First-principles data

Crystal	System	Method	Remark	Adsorption energy of the intact molecule, negative when bound [eV]
α-cristobalite SiO2(101) with 4.9 single silanols per nm²	tricarbonyl(trimethylenemethane)ruthenium adsorbed, 1.63 nm² cell	r2SCAN+rVV10	not checked against measurements	-0.59
amorphous HfO2 with 6.7 OH/nm²	HfCl4 adsorbed on a full inhibitor layer of butyl(dimethylamino)dimethylsilane (bound by SiMe2(nBu)(NMe2) + H* → SiC6H15* + C2H7N; 2.5 per nm²), less one molecule per cell,, 1.19 nm² supercell	HSE06-D3(BJ)//r2SCAN+rVV10	not checked against measurements; includes a rearrangement of the surface; one patch of a glass that a learned potential made	-1.74
clean tungsten (110) surface	tris(cyclopentadienyl)lanthanum adsorbed on a full inhibitor layer of butanethiol (bound by BuSH → C4H9S* + ½ H2; 6.1 per nm²), 1.48 nm² supercell	optB88-vdW//r2SCAN+rVV10	not checked against measurements	-0.81
TiN (100), bare	(cyclopentadienyl)tris(dimethylamido)zirconium adsorbed on a full inhibitor layer of aniline (bound by aniline → C6H6N* + ½ H2; 4.5 per nm²), 1.78 nm² supercell	optB88-vdW//r2SCAN+rVV10	not checked against measurements; its electronic state is in doubt	-0.79
amorphous WO3 with an OH density of 4.1 nm⁻², as a model of native W oxide	HfCl4 adsorbed on a full inhibitor layer of 3-hexyne (bound by hexyne + H* → C6H11*; 2.7 per nm²), 1.46 nm² supercell	optB88-vdW//r2SCAN+rVV10	not checked against measurements; one patch of a glass that a learned potential made	-0.63
clean copper (111) surface	RuO4 adsorbed on a full inhibitor layer of 1-octanethiol (bound by OctSH → C8H17S* + ½ H2; 6.1 per nm²), less one molecule per cell,, 1.48 nm² supercell	rev-vdW-DF2//r2SCAN+rVV10	not checked against measurements	-2.41
amorphous Ta2O5 with 4.7 OH/nm²	(1,3-cyclohexadiene)(p-cymene)ruthenium adsorbed, 1.27 nm² supercell	rev-vdW-DF2//r2SCAN+rVV10	not checked against measurements; one patch of a glass that a learned potential made; the slab has a lower form	-1.20
bare cubic TaN(100), distorted	H2O adsorbed on a full inhibitor layer of butylphosphonic acid (bound by BuPO3H2 → PC4H10O3* + ½ H2; 5.2 per nm²), 1.54 nm² cell	RPBE//r2SCAN+rVV10	r2SCAN+rVV10 missed its lab check on layers' densities and losses; the ideal slab's distortion is peculiar to this cell; the reference surface relaxed to a lower form	0.11
bare Mo(110)	(tert-butylimido)tris(dimethylamido)tantalum adsorbed on a full inhibitor layer of aniline (bound by aniline → C6H6N* + ½ H2; 2.6 per nm²), 1.54 nm² cell	r2SCAN+rVV10	not checked against measurements	-0.95
amorphous Al2O3 with 7.2 OH/nm²	bis(tert-butylimido)bis(dimethylamido)molybdenum adsorbed on a full inhibitor layer of acetic acid (bound by AcOH + OH* → C2H3O2* + H2O; 5.4 per nm²), less one molecule per cell,, 1.11 nm² supercell	HSE06-D3(BJ)//r2SCAN+rVV10	not checked against measurements; crowded by its periodic images; one patch of a glass that a learned potential made; the reference layer relaxed to a lower form; the slab has a lower form	-1.20
amorphous Si3N4 with 4.3 NH2 and 4.3 NH per nm², carrying the product of Ru(PhEt)(Et-chd) → Ru(PhEt)* + Et-chd	H2 adsorbed, 1.16 nm² supercell	rev-vdW-DF2//r2SCAN+rVV10	not checked against measurements; includes a rearrangement of the surface; one patch of a glass that a learned potential made; the precursor's own reaction is doubtful; the reference surface relaxed to a lower form; the slab has a lower form	0.06
clean ruthenium (0001) surface	bis(ethylcyclopentadienyl)ruthenium adsorbed on a full inhibitor layer of 1,3-diisopropylimidazol-2-ylidene (bound by IiPr → C9H15N2* + ½ H2; 1.9 per nm²), less one molecule per cell,, 1.57 nm² supercell	r2SCAN+rVV10	not checked against measurements	-0.76
amorphous MoO3 with 4.1 OH per nm² (a model of molybdenum's native oxide)	tetrakis(dimethylamido)hafnium adsorbed on a full inhibitor layer of butylphosphonic acid (bound by BuPO3H2 + OH* → PC4H10O3* + H2O; 3.4 per nm²), less one molecule per cell,, 1.46 nm² cell	optB88-vdW//r2SCAN+rVV10	not checked against measurements; its electronic state is in doubt; may be too low, as electrons probably enter the slab's coarsely sampled conduction band; one patch of a glass that a learned potential made; the reference layer relaxed to a lower form	-2.08
Si0.5Ge0.5(100) surface in which each Si–Ge dimer has OH on Si and H on Ge, with the OH alternating between the two sides of the row	MoF6 adsorbed, 1.22 nm² supercell	rev-vdW-DF2//r2SCAN+rVV10	not checked against measurements; an electron probably moves on adsorption; one random arrangement of the alloy	-0.92
Si(100)-(2×1), with one NH2 and one H on each dimer, and every NH2 on the same side of the row	tetrakis(dimethylamido)hafnium adsorbed on a full inhibitor layer of butanethiol (bound by BuSH + NH2* → C4H9S* + NH3; 3.4 per nm²), less one molecule per cell,, 1.18 nm² cell	optB88-vdW//r2SCAN+rVV10	not checked against measurements	-1.16
hydroxylated m-ZrO2(-111) with 4.5 bridging OH/nm²	MoCl5 adsorbed on a full inhibitor layer of trimethoxy(propyl)silane (bound by Si(nPr)(OMe)3 + H* → SiC5H13O2* + CH4O; 2.3 per nm²), less one molecule per cell,, 1.33 nm² supercell	optB88-vdW//r2SCAN+rVV10	not checked against measurements	-1.60